monoclinic C₂₈H₁₈Br₄CuF₂N₂O₂ in C2
functional: r2SCAN+rVV10
average Bader volume of N: 12.7 Å3
average Bader volume of H: 6.5 Å3
average Bader volume of Cu: 11.3 Å3
average Bader volume of C: 10.1 Å3
average Bader volume of O: 13.5 Å3
average Bader volume of Br: 33.9 Å3

Au5As in P4/mmm
functional: r2SCAN
average Bader volume of Au: 17.9 Å3
average Bader volume of As: 17.9 Å3

C16H13CuIN2P in P-1
functional: r2SCAN+rVV10
average Bader volume of N: 12.9 Å3
average Bader volume of H: 6.6 Å3
average Bader volume of Cu: 14.2 Å3
average Bader volume of C: 11.4 Å3
average Bader volume of P: 11.7 Å3
average Bader volume of I: 53.1 Å3

HfRh4Al3 in R-3m
functional: r2SCAN
average Bader volume of Hf: 11.8 Å3
average Bader volume of Rh: 21.2 Å3
average Bader volume of Al: 6.0 Å3

orthorhombic Sr₂Ga₅Sn intermetallic in Cmcm
functional: r2SCAN
average Bader volume of Sr: 19.9 Å3
average Bader volume of Ga: 23.2 Å3
average Bader volume of Sn: 35.7 Å3

tetragonal Zr₂Zn₂In intermetallic in P4/mbm
functional: r2SCAN
average Bader volume of Zr: 16.4 Å3
average Bader volume of Zn: 18.8 Å3
average Bader volume of In: 24.4 Å3

cubic NbPtGa intermetallic in F-43m
functional: r2SCAN
average Bader volume of Nb: 14.6 Å3
average Bader volume of Pt: 24.7 Å3
average Bader volume of Ga: 15.4 Å3

tetragonal Ba₂SrOsO₆ (barium strontium osmium oxide) in I4/m
functional: r2SCAN
average Bader volume of Ba: 23.8 Å3
average Bader volume of Sr: 15.2 Å3
average Bader volume of Os: 9.9 Å3
average Bader volume of O: 14.0 Å3